DFT results

CH3CCC(CH3)O adsorbed on Mo(110) by optB88-vdW//rev-vdW-DF2 (remark: the same calculation in rev-vdW-DF2 missed its lab check on binding energies) -> adsorption free energy in the harmonic approximation at 200 °C and 10 Pa -3.27 eV, adsorption free energy in the harmonic approximation at 300 °C and 10 Pa -2.94 eV, adsorption free energy in the harmonic approximation at 400 °C and 10 Pa -2.62 eV
amorphous HfO2 surface bearing 6.7 OH groups per nm², HfCl4 adsorbed, 1.19 nm² cell, gas at 10 Pa by transition-state theory on HSE06-D3(BJ)//r²SCAN+rVV10 (remark: not checked against measurements; one patch of a glass that a learned potential made) -> base-10 logarithm of the equilibrium fractional coverage of the intact adsorbate at 250 °C, without reactions 0.0
gaseous W(NtBu), name: (tert-butylimido)tungsten by ωB97X-D3(BJ) -> R_W–N 1.688 Å
adsorbate-free W(110), Mo atom (in C5MoO5; bonded to 5 C, and to 4 W of the surface) of reacted Mo(CO)6 (split into C5MoO5 (on W) and CO (on W)), coverage 0.88 per nm² by PBEsol ΔSCF on r²SCAN+rVV10 geometries (remark: its lab check passed, but had no case like this; its calibration, in a metal, may not carry over; other products may be lower; less sure for a transition metal in a compound) -> binding energy E_b of the molybdenum 3d5/2 level with respect to the Fermi energy after calibration to one experimental line 227.68 eV
a-MoO3 surface (4.1 OH nm⁻²) representing the native oxide of molybdenum, tetraisopropoxohafnium adsorbed, 1.46 nm² cell by transition-state theory on HSE06-D3(BJ)//r²SCAN+rVV10 (remark: not checked against measurements; includes a rearrangement of the surface; one patch of a glass that a learned potential made) -> activation energy for molecular desorption from the Arrhenius equation at 250 °C 1.73 eV, log10 of the rate constant for non-dissociative desorption in s⁻¹ at 150 °C 1.1, log10 of the rate constant for non-dissociative desorption in s⁻¹ at 250 °C 5.1, log10 of the rate constant for non-dissociative desorption in s⁻¹ at 350 °C 7.7, log10 of the rate constant for non-dissociative desorption in s⁻¹ at 450 °C 9.6
lone nickel atom on a free-standing one-layer 1T-TiS2 membrane with two S vacancies, one in each face and as near each other as possible by rev-vdW-DF2 on r²SCAN+rVV10 geometries (remark: not checked against measurements; the empty opening is metastable) -> penetration barrier through the sheet from the most stable site 1.59 eV
amorphous In-Zn oxide (In:Zn = 1:1), In atom (bonded to 6 O; 3.58 Å from the defect) at interstitial H (charge -1; as H on metal; nearest metals In at 1.8 Å, Zn at 2.3 Å, Zn at 2.6 Å, Zn at 2.7 Å and In at 3.2 Å) by r²SCAN (remark: not checked against measurements; a learned potential made the glass; usually not the lowest form at this charge; without the cell's charged background, about 0.2 eV higher per unit of positive charge; with the core hole its sign may differ) -> initial-state indium 1s core-electron binding energy minus its mean value in the film without defects -0.32 eV, initial-state In 1s core-level binding energy shift relative to the same atom in the defect-free structure -0.03 eV
amorphous TiO2 surface bearing 4.1 OH groups per nm², tetrakis(dimethylamido)titanium adsorbed on a full inhibitor layer of butanethiol (bound by BuSH + OH* → C4H9S* + H2O; 2.7 per nm²), less one molecule per cell,, 1.46 nm² cell by rev-vdW-DF2//r²SCAN+rVV10 (remark: not checked against measurements; one patch of a glass that a learned potential made) -> energy change on adsorption of the intact molecule (negative if bound) -1.32 eV
interstitial F in amorphous In-Ga-Zn oxide (In:Ga:Zn = 1:3:6), at a site where it rests at charge -1 as a fluoride ion, with F bonded to Zn at 2.06 Å, Zn at 2.10 Å, Zn at 2.23 Å, Fermi level at the conduction band minimum, against ½F2 by HSE06 (relaxed in HSE06) (remark: a learned potential made the glass; not checked against measurements; one site in one model) -> formation energy in charge state -1 -3.64 eV
indium gallium oxide (amorphous, 1 In per 1 Ga), Ga atom (with a share of the trapped electrons; neighbours O at 1.86, 1.87 and 1.94 Å; nearest metal In at 2.53 Å; 2.6 Å from the defect) at interstitial H (charge -1; as a hydroxyl; nearest metals Ga at 2.6 Å, In at 2.6 Å, In at 2.6 Å, In at 2.7 Å and In at 3.2 Å) by LAK on r²SCAN geometries (remark: such values missed their lab check; a learned potential made the glass; it may ionize in a larger cell; metals trap two of the electrons, and in HSE06 such forms are almost never as stable as charge +1) -> NQCC C_Q for Ga-71 21.6 MHz, quadrupolar asymmetry parameter η_Q 0.67
monoclinic zirconium oxide (P21/c, no. 14), Fe_Zr, in its lowest form at each charge by r²SCAN (remark: the spin is unsure; the supercell may bias an open shell's anisotropy; not checked against measurements) -> P_min (q = 0), lowest principal value of the elastic dipole tensor P_ij (P > 0 for expansion) -10.9 eV, intermediate eigenvalue of the elastic dipole tensor in charge state 0 (positive for lattice expansion) -3.8 eV, maximum eigenvalue of the elastic dipole tensor P_ij for q = 0 (positive = expansive) 0.4 eV
OH- and NH-terminated β-Si3N4(0001) (6.0 OH/nm², 6.0 NH/nm²), HfCl4 adsorbed on a full inhibitor layer of bis(dimethylamino)dimethylsilane (bound by SiMe2(NMe2)2 + H* → SiC4H12N* + C2H7N; 2.0 per nm²), less one molecule per cell,, 1.50 nm² cell by transition-state theory on ωB97M-V//r²SCAN+rVV10 (remark: not checked against measurements; the slab has a lower form; with estimated vibrations) -> activation energy for molecular desorption from the Arrhenius equation at 250 °C 1.74 eV, log10 of the rate constant for non-dissociative desorption in s⁻¹ at 150 °C -2.7, log10 of the rate constant for non-dissociative desorption in s⁻¹ at 250 °C 1.3, log10 of the rate constant for non-dissociative desorption in s⁻¹ at 350 °C 4.0
zinc-blende SiGe (F-43m), Ga on Si's site next to a vacancy of Si, an ordered alloy, net spin 0 μB at charge +1 and 1 μB at charge 0 by r²SCAN (remark: the same atoms are lower as another defect; one charge would lose its carrier to a band; such energies were too low in their lab check) -> vertical PL energy, conduction band electron captured by the defect at q = +1 0.76 eV
single Cu atom on unsupported graphene with a six-carbon hole (one ring) functionalized with F, one per rim atom on all 6 rim atoms by HSE06+rVV10 on r²SCAN+rVV10 geometries (remark: the same calculation in r2SCAN+rVV10 missed its lab check; a lower state that displaces an atom of the sheet isn't counted) -> E_b at the lowest-energy site, relative to the free atom (positive = bound) 0.28 eV, ΔE_min (ref. adatom on pristine sheet) -0.03 eV
ZnInGaO4 (IGZO) (R3m, no. 160), Sc_Ga, ordered model, neutral, 1e20 defects/cm³ by r²SCAN + T-matrix and Boltzmann transport (remark: this method missed its lab check; the real, disordered material conducts heat much less well) -> average rate of phonon scattering by defects at 0.5 THz from bond-stiffness changes alone 0.0013 ns⁻¹, average rate of phonon scattering by defects at 1 THz from bond-stiffness changes alone 0.022 ns⁻¹, average rate of phonon scattering by defects at 1.5 THz from bond-stiffness changes alone 0.12 ns⁻¹, average rate of phonon scattering by defects at 2 THz from bond-stiffness changes alone 0.56 ns⁻¹, average rate of phonon scattering by defects at 3 THz from bond-stiffness changes alone 11 ns⁻¹, average rate of phonon scattering by defects at 4 THz from bond-stiffness changes alone 11 ns⁻¹
Si(001)–SiO2 interface model 2, Si atom (bonded to 1 H at 1.58 Å, 1 O at 1.63 Å and 2 Si at 2.34 to 2.37 Å; bonded to the added H; 2.4 Å into the Si from the interface) at interstitial H (charge +1; 1.9 Å into the Si from the interface) in a stack by HSE06 (remark: one small model of the interface) -> ground-state IAO charge of Si 0.74 e
gas-phase dissociation SiEtCl⁺ → SiCl⁺ + C2H5 by ωB97M-V//ωB97X-D3(BJ) (remark: not checked against measurements) -> D(0 K) 1.76 eV
bare GaAs(001)-β2(2×4), neutral Sb atom on As's site, 2.55 nm² cell by RPBE//r²SCAN+rVV10 (remark: r2SCAN+rVV10 missed its lab check) -> segregation energy from the seventh atomic layer to the top atomic layer (negative if favourable) -0.54 eV, segregation energy from the seventh atomic layer to the third atomic layer (a fourfold site) (negative if favourable) -0.29 eV, segregation energy from the seventh atomic layer to the third atomic layer (a threefold site next to one anion) (negative if favourable) -0.51 eV, segregation energy from the seventh atomic layer to the fifth atomic layer (negative if favourable) -0.12 eV
the aqueous cleavage of the Si-N bond of Si(NH2)2(OH)-NH2 (a cluster model of silicon nitride) by HF2⁻, 3 further explicit waters, etchant at 1 mol/L, associative path by ωB97M-V/SMD//B3LYP-D4 (remark: this method missed its lab check) -> ΔG_RC relative to isolated reactants (T = 25 °C) 11.4 kJ mol⁻¹, ΔG‡(TS1) vs. separated reactants (Si–F formation, 25 °C) 33.9 kJ mol⁻¹, G(first intermediate, adduct) − G(separated reactants) at 25 °C -22.4 kJ mol⁻¹, G_rel of intermediate 2 (adduct, 25 °C, reference: reactants at infinite separation) -32.6 kJ mol⁻¹, Gibbs energy of the Si–N cleavage transition state (TS2) at 25 °C measured from the reactants at infinite separation -20.7 kJ mol⁻¹, relative Gibbs energy of the post-reaction complex (25 °C, separated reactants as zero) -24.7 kJ mol⁻¹
Si cluster model SiH(SiH3)2-H undergoing Si-H oxidation by aqueous ClO⁻, 3 further explicit waters, etchant at 1 mol/L, multistep oxidation by ωB97M-V/SMD//B3LYP-D4 (remark: this method missed its lab check) -> ΔE_elec of the reactant complex vs. separated reactants -28.4 kJ mol⁻¹, ΔE_elec of TS1 (Si-O formation) vs. separated reactants -18.4 kJ mol⁻¹, electronic energy of the intermediate adduct with respect to the isolated reactants -19.8 kJ mol⁻¹, electronic energy of the second transition state relative to the separated reactants (H-O forms, Si-H breaks and O-Cl breaks) 43.0 kJ/mol, electronic energy of the exit-channel complex relative to the separated-reactant asymptote -434.2 kJ mol⁻¹
post-reaction complex for the gas-phase ligand metathesis SiH2Cl2 + AlI3 → SiH2ClI + AlClI2, singlet by ωB97M-V//ωB97X-D3(BJ) (remark: not checked against measurements) -> H − H(separated reactants) at 298 K -34.3 kJ mol⁻¹
reaction Si(SH)3(g) + e⁻ → Si(SH)2⁺(g) + SH(g) + 2e⁻ by B2GP-PLYP-D3(BJ)//ωB97X-D3(BJ) (remark: not checked against measurements) -> thermochemical threshold at 0 K 10.54 eV
Si (elemental silicon), As_Si–N_i pair, charge +1, spin 1/2, about C1 symmetry, nucleus: N with 3 Si at 1.74 to 1.79 Å, part of the defect, 1.74 Å from the atom with the most spin by HSE06 (remark: this charge is never the stable one) -> spin-up minus spin-down p occupation in the atom's PAW sphere 0.010 electrons
gaseous SnH3(NMe2)⁻, doublet, anion of: (dimethylamido)trihydridotin by ωB97X-D3(BJ) (remark: the ion is at best metastable) -> ∠(H–Sn–N)_max 169 °
polar orthorhombic (Pca21) HfO2 with Zr on 50% of the cation sites, stress-free, one quasi-random Hf16Zr16O64 cell, uniform polarization reversal through the tetragonal structure by r²SCAN+rVV10 -> mean anion displacement relative to the cations 0.574 Å, path-averaged Z* per anion -1.96 e
BP (F-43m), Frank partial of interstitial type, Burgers vector 1/3⟨111⟩, line along ⟨110⟩, fault plane (111), lowest core structure found, dipole array with cores 16 Å apart by dielectric-dependent r²SCAN hybrid on r²SCAN geometries (remark: not checked against measurements; the cell has little or no gap, so it may not be converged) -> average line energy of the B- and P-terminated dislocation cores, sum of core, elastic strain and fault terms 2.290 eV/Å
gaseous GeI4, name: germanium tetraiodide by binary-encounter-Bethe (BEB) theory on Hartree-Fock orbitals with an ωB97M-V threshold (remark: not checked against measurements) -> electron-impact TICS at 10 eV 0.288 Å², electron-impact TICS at 12 eV 2.55 Å², electron-impact TICS at 15 eV 7.21 Å², electron-impact TICS at 20 eV 13.4 Å², electron-impact TICS at 30 eV 20.1 Å², electron-impact TICS at 50 eV 23.6 Å²
low quartz (silicon(IV) oxide), P_O, net spin 1 μB at charge +2 and 2 μB at charge +1, in a metastable form at charge +2 by HSE06 (remark: it has rearranged away from the named sites; the spin is unsure; a lower electronic state was found; such values missed their lab check) -> lattice relaxation energy in charge state +2, starting from the relaxed structure of charge state +1 2.30 eV, lattice relaxation energy in charge state +1, starting from the relaxed structure of charge state +2 2.85 eV
activated complex through which ReCl5 and Si2H6 exchange ligands in the gas phase to form ReHCl4 and SiH3SiH2Cl, triplet path by ωB97X-D3(BJ) -> interatomic distance R(Si-Cl) of the incipient bond 2.41 Å, Mayer bond order of the incipient Si···Cl bond 0.56
tetragonal germanium oxide, Ta_Ge by DD-RSH-CAM (remark: spin-orbit coupling matters here, and is left out; less sure for a partly filled d or f shell; the host's gap may be too wide; this method missed its lab check) -> (1+/0) thermodynamic transition level above the valence band edge 4.55 eV, (1+/0) thermodynamic transition level below the conduction band edge 0.68 eV
gaseous InEt2, name: diethylindium by ωB97M-V//ωB97X-D3(BJ) -> cation relaxation energy (E_relaxed − E_neutral geometry) -1.01 eV, E(anion, optimized) − E(anion, neutral geometry) -0.36 eV
rhombohedral LaAlO3 (R-3c), vacancy of O next to a vacancy of O, in its lowest form at each charge by HSE06 (remark: rough, as the host's stress is far from linear; the supercell may bias an open shell's anisotropy; not checked against measurements) -> linear strain dependence of the formation energy under in-plane biaxial tension on (001), defect charge +1, Fermi level pinned at the valence band edge 20 meV/%, lowest slope of formation energy vs. tensile strain among defect orientations, uniaxial stress along [100], charge +1, Fermi level at the valence band maximum -2 meV/%, max. dE_f/dε over orientations (uniaxial stress ∥ [100], tensile ε > 0, q = +1, E_F = E_VBM) 12 meV/%